At the harmonic transition-state theory on r2SCAN+rVV10//rev-vdW-DF2 level, the conversion of CH* + O* to OH* + C* on the Mo(321) slab (remark: the same calculation in rev-vdW-DF2 missed its lab check on barriers) shows a log10 of the forward rate constant in s⁻¹ at 200 °C, per site at unit coverages of -0.1, a log10 of the forward rate constant in s⁻¹ at 300 °C, per site at unit coverages of 2.2, a log10 of the forward rate constant in s⁻¹ at 400 °C, per site at unit coverages of 3.8 and a base-10 logarithm of the per-site reverse rate constant in s⁻¹ at 300 °C and unit coverages of 7.6. At the harmonic transition-state theory on optB88-vdW//rev-vdW-DF2 level, Zn(C2H5)F* → ZnF* + C2H5* on Ir(111) (remark: the same calculation in rev-vdW-DF2 missed its lab check on barriers) shows a 200 °C forward rate constant, log10(k/s⁻¹) of 8.2, a 300 °C forward rate constant, log10(k/s⁻¹) of 8.8, a 400 °C forward rate constant, log10(k/s⁻¹) of 9.3, a base-10 logarithm of the per-site reverse rate constant in s⁻¹ at 300 °C and unit coverages of 2.6 and a log10 of the reactive sticking coefficient at 300 °C of 0.0. At the harmonic transition-state theory on rev-vdW-DF2 level, SiI2(ads) → SiI(ads) + I(ads) on the Cu(111) surface (remark: this method missed its lab check on barriers; no saddle was found on the path) shows a 200 °C forward rate constant, log10(k/s⁻¹) of 13.0, a 300 °C forward rate constant, log10(k/s⁻¹) of 13.1, a 400 °C forward rate constant, log10(k/s⁻¹) of 13.1, a base-10 logarithm of the per-site reverse rate constant in s⁻¹ at 300 °C and unit coverages of 9.2 and a log10 of the reactive sticking coefficient at 300 °C of 0.0. According to harmonic transition-state theory on rev-vdW-DF2, the reaction CH2CHCHCH2* + O* → CH2CHCHCH* + OH* on Ru(10-11) (remark: this method missed its lab check on barriers) has a log10 of the forward rate constant in s⁻¹ at 200 °C, per site at unit coverages of 0.2, a log10 of the forward rate constant in s⁻¹ at 300 °C, per site at unit coverages of 2.5, a log10 of the forward rate constant in s⁻¹ at 400 °C, per site at unit coverages of 4.2 and a base-10 logarithm of the per-site reverse rate constant in s⁻¹ at 300 °C and unit coverages of 4.4. According to harmonic transition-state theory on r2SCAN+rVV10//rev-vdW-DF2, the reaction RuO4* → RuO3* + O* on Al-terminated RuAl(100) precovered with 2.8 CH3 per nm² (surface cell area 1.07 nm²) (remark: the same calculation in rev-vdW-DF2 missed its lab check on clean surfaces' barriers; the surface itself rearranges; the barrier may be too high, as the path starts above the reactants' lowest state; may be too fast, as any rise to the separated fragments isn't counted) has a 200 °C forward rate constant, log10(k/s⁻¹) of 2.2, a 300 °C forward rate constant, log10(k/s⁻¹) of 4.2 and a 400 °C forward rate constant, log10(k/s⁻¹) of 5.6. According to harmonic transition-state theory on rev-vdW-DF2, SiCl4(ads) → SiCl3(ads) + Cl(ads) on the Rh(111) surface (remark: this method missed its lab check on barriers; the saddle is mainly another motion than the bond's breaking) has a 200 °C forward rate constant, log10(k/s⁻¹) of 9.2, a 300 °C forward rate constant, log10(k/s⁻¹) of 9.7, a 400 °C forward rate constant, log10(k/s⁻¹) of 10.1, a base-10 logarithm of the per-site reverse rate constant in s⁻¹ at 300 °C and unit coverages of -6.0 and a log10 of the reactive sticking coefficient at 300 °C of -1.4. According to harmonic transition-state theory on rev-vdW-DF2, CCHCHCO* + O* → CCCHCO* + OH* on W(110) (remark: this method missed its lab check on barriers; the barrier may be too low, as DFT didn't follow the whole path) has a log10 of the forward rate constant in s⁻¹ at 200 °C, per site at unit coverages of -9.0, a log10 of the forward rate constant in s⁻¹ at 300 °C, per site at unit coverages of -5.1, a log10 of the forward rate constant in s⁻¹ at 400 °C, per site at unit coverages of -2.4 and a base-10 logarithm of the per-site reverse rate constant in s⁻¹ at 300 °C and unit coverages of 5.6. At the harmonic transition-state theory on rev-vdW-DF2 level, decomposition of adsorbed CH3C to adsorbed CH3 and adsorbed atomic carbon on N/Ti-terminated TiN(100) (remark: this method missed its lab check on barriers) shows a 200 °C forward rate constant, log10(k/s⁻¹) of -3.4, a 300 °C forward rate constant, log10(k/s⁻¹) of -0.5, a 400 °C forward rate constant, log10(k/s⁻¹) of 1.6 and a base-10 logarithm of the per-site reverse rate constant in s⁻¹ at 300 °C and unit coverages of 5.3. According to harmonic transition-state theory on optB88-vdW//rev-vdW-DF2, dissociation of adsorbed Al(CH3)I2 into adsorbed Al(CH3)I and an adsorbed I atom on Al-terminated γ-TiAl(110) (remark: the same calculation in rev-vdW-DF2 missed its lab check on barriers) has a 200 °C forward rate constant, log10(k/s⁻¹) of 12.0, a 300 °C forward rate constant, log10(k/s⁻¹) of 12.0, a 400 °C forward rate constant, log10(k/s⁻¹) of 12.1, a base-10 logarithm of the per-site reverse rate constant in s⁻¹ at 300 °C and unit coverages of 12.0 and a log10 of the reactive sticking coefficient at 300 °C of 0.0. At the harmonic transition-state theory on optB88-vdW//rev-vdW-DF2 level, SiN* dissociation to N* and Si* on the Al-terminated θ-CuAl2(001) surface (remark: the same calculation in rev-vdW-DF2 missed its lab check on barriers; the saddle has no imaginary mode on a rigid slab) shows a 200 °C forward rate constant, log10(k/s⁻¹) of 8.4, a 300 °C forward rate constant, log10(k/s⁻¹) of 9.2, a 400 °C forward rate constant, log10(k/s⁻¹) of 9.8 and a base-10 logarithm of the per-site reverse rate constant in s⁻¹ at 300 °C and unit coverages of 1.5. At the harmonic transition-state theory on rev-vdW-DF2 level, the reaction Ni(CH2CHCH2)(Cp)* → Ni(CH2CHCH2)* + (Cp)* on Ni-terminated δ-Ni2Si(100) (axes b < a < c) (remark: this method missed its lab check on barriers; the saddle has no imaginary mode on a rigid slab) shows a 200 °C forward rate constant, log10(k/s⁻¹) of 10.9, a 300 °C forward rate constant, log10(k/s⁻¹) of 11.3, a 400 °C forward rate constant, log10(k/s⁻¹) of 11.7, a base-10 logarithm of the per-site reverse rate constant in s⁻¹ at 300 °C and unit coverages of 9.4 and a log10 of the reactive sticking coefficient at 300 °C of 0.0. At the harmonic transition-state theory on rev-vdW-DF2 level, CH2CO* + O* → CHCO* + OH* on Pt(111) (remark: this method missed its lab check on barriers) shows a log10 of the forward rate constant in s⁻¹ at 200 °C, per site at unit coverages of 1.2, a log10 of the forward rate constant in s⁻¹ at 300 °C, per site at unit coverages of 3.3, a log10 of the forward rate constant in s⁻¹ at 400 °C, per site at unit coverages of 4.7 and a base-10 logarithm of the per-site reverse rate constant in s⁻¹ at 300 °C and unit coverages of 2.9. At the harmonic transition-state theory on RPBE//rev-vdW-DF2 level, the elementary step MoCl3* → MoCl2* + Cl* on Si-terminated MoSi2(10-11) (hexagonal phase) (remark: the surface itself rearranges; no saddle, as the path falls straight to the products) shows a 200 °C forward rate constant, log10(k/s⁻¹) of 12.9, a 300 °C forward rate constant, log10(k/s⁻¹) of 12.9 and a 400 °C forward rate constant, log10(k/s⁻¹) of 13.0. At the harmonic transition-state theory on rev-vdW-DF2 level, the dissociation of adsorbed SiH3Cl into adsorbed SiH2Cl and H on Ni/Si-terminated NiSi(010) (b < a < c setting) (remark: this method missed its lab check on barriers) shows a 200 °C forward rate constant, log10(k/s⁻¹) of 12.3, a 300 °C forward rate constant, log10(k/s⁻¹) of 12.5, a 400 °C forward rate constant, log10(k/s⁻¹) of 12.6, a base-10 logarithm of the per-site reverse rate constant in s⁻¹ at 300 °C and unit coverages of 7.6 and a log10 of the reactive sticking coefficient at 300 °C of 0.0. At the harmonic transition-state theory on optB88-vdW//rev-vdW-DF2 level, the reaction Co(tmeda)Cl2* → Co(tmeda)Cl* + Cl* on Co/Si-terminated CoSi(100) (tmeda: tetramethylethylenediamine) (remark: the same calculation in rev-vdW-DF2 missed its lab check on barriers) shows a 200 °C forward rate constant, log10(k/s⁻¹) of 10.6, a 300 °C forward rate constant, log10(k/s⁻¹) of 11.2, a 400 °C forward rate constant, log10(k/s⁻¹) of 11.6, a base-10 logarithm of the per-site reverse rate constant in s⁻¹ at 300 °C and unit coverages of 13.1 and a log10 of the reactive sticking coefficient at 300 °C of 0.0. According to harmonic transition-state theory on RPBE//rev-vdW-DF2, *Mo(NH2)(CO)3 → *Mo(CO)3 + *NH2 on β-Mo2N(001) (Mo/N-terminated) has a 200 °C forward rate constant, log10(k/s⁻¹) of 6.4, a 300 °C forward rate constant, log10(k/s⁻¹) of 7.6, a 400 °C forward rate constant, log10(k/s⁻¹) of 8.5 and a base-10 logarithm of the per-site reverse rate constant in s⁻¹ at 300 °C and unit coverages of 12.7. At the harmonic transition-state theory on r2SCAN+rVV10//rev-vdW-DF2 level, the reaction Al(CH3)2Cl* → Al(CH3)Cl* + CH3* on Al/Co-terminated CoAl(110) (remark: the same calculation in rev-vdW-DF2 missed its lab check on barriers; it probably has a faster way to split; the slab's lower magnetic state isn't used) shows a 200 °C forward rate constant, log10(k/s⁻¹) of 11.2, a 300 °C forward rate constant, log10(k/s⁻¹) of 11.3, a 400 °C forward rate constant, log10(k/s⁻¹) of 11.4, a base-10 logarithm of the per-site reverse rate constant in s⁻¹ at 300 °C and unit coverages of 3.9 and a log10 of the reactive sticking coefficient at 300 °C of 0.0. According to harmonic transition-state theory on r2SCAN+rVV10//rev-vdW-DF2, the dissociation of adsorbed SiF2N(CH3)2 into adsorbed N(CH3)2 and SiF2 on the Si-terminated CoSi2(111) surface (remark: the same calculation in rev-vdW-DF2 missed its lab check on barriers) has a 200 °C forward rate constant, log10(k/s⁻¹) of 3.3, a 300 °C forward rate constant, log10(k/s⁻¹) of 5.0, a 400 °C forward rate constant, log10(k/s⁻¹) of 6.3 and a base-10 logarithm of the per-site reverse rate constant in s⁻¹ at 300 °C and unit coverages of 9.2. At the harmonic transition-state theory on r2SCAN+rVV10//rev-vdW-DF2 level, *WBr4 → *WBr3 + *Br on t-WSi2(112) (tetragonal phase, Si-terminated) (remark: the same calculation in rev-vdW-DF2 missed its lab check on barriers; the surface itself rearranges; the saddle has no imaginary mode on a rigid slab; the saddle is mainly another motion than the bond's breaking; further bonds break past the saddle) shows a 200 °C forward rate constant, log10(k/s⁻¹) of 12.5, a 300 °C forward rate constant, log10(k/s⁻¹) of 12.5 and a 400 °C forward rate constant, log10(k/s⁻¹) of 12.4. According to harmonic transition-state theory on r2SCAN+rVV10//rev-vdW-DF2, the reaction BC* → B* + C* on Si-terminated IrSi(011) (axes b < a < c) (remark: the same calculation in rev-vdW-DF2 missed its lab check on barriers; the surface itself rearranges) has a 200 °C forward rate constant, log10(k/s⁻¹) of -2.5, a 300 °C forward rate constant, log10(k/s⁻¹) of 0.2 and a 400 °C forward rate constant, log10(k/s⁻¹) of 2.1. At the harmonic transition-state theory on rev-vdW-DF2 level, SiF2CH3(ads) → SiFCH3(ads) + F(ads) on Si-terminated RhSi(011) (MnP type, axes b < a < c) (remark: this method missed its lab check on barriers; the saddle has no imaginary mode on a rigid slab) shows a 200 °C forward rate constant, log10(k/s⁻¹) of 11.8, a 300 °C forward rate constant, log10(k/s⁻¹) of 11.9, a 400 °C forward rate constant, log10(k/s⁻¹) of 11.9 and a base-10 logarithm of the per-site reverse rate constant in s⁻¹ at 300 °C and unit coverages of 7.8. According to harmonic transition-state theory on RPBE//rev-vdW-DF2, the reaction acac* → CH3C(O)CC(CH3)O* + H* on Ru/Si-terminated CsCl-type RuSi(110) (acac: acetylacetonate) has a 200 °C forward rate constant, log10(k/s⁻¹) of 10.2, a 300 °C forward rate constant, log10(k/s⁻¹) of 10.8, a 400 °C forward rate constant, log10(k/s⁻¹) of 11.2 and a base-10 logarithm of the per-site reverse rate constant in s⁻¹ at 300 °C and unit coverages of 7.0. At the harmonic transition-state theory on r2SCAN+rVV10//rev-vdW-DF2 level, the reaction Mo(CH3C(CH2)(CH3)N)((CH3)3CN)* → Mo((CH3)3CN)* + CH3C(CH2)(CH3)N* on Si-terminated Mo3Si(110) (remark: the same calculation in rev-vdW-DF2 missed its lab check on barriers) shows a 200 °C forward rate constant, log10(k/s⁻¹) of 2.4, a 300 °C forward rate constant, log10(k/s⁻¹) of 4.3, a 400 °C forward rate constant, log10(k/s⁻¹) of 5.7 and a base-10 logarithm of the per-site reverse rate constant in s⁻¹ at 300 °C and unit coverages of 4.7. According to harmonic transition-state theory on optB88-vdW//rev-vdW-DF2, the reaction SiClI2* → SiClI* + I* on Si-terminated ZrSi2(021) (axes c < a < b) (remark: the same calculation in rev-vdW-DF2 missed its lab check on barriers) has a 200 °C forward rate constant, log10(k/s⁻¹) of 9.8, a 300 °C forward rate constant, log10(k/s⁻¹) of 10.3, a 400 °C forward rate constant, log10(k/s⁻¹) of 10.7 and a base-10 logarithm of the per-site reverse rate constant in s⁻¹ at 300 °C and unit coverages of 2.8.